SnSi3 [P-4m2], +0.75% biaxial strain in the (001) plane
functional: GGA-PBE
ΔE vs. the undeformed cell: 1.000 meV per atom
average in-plane stress (tensile positive): 0.937 GPa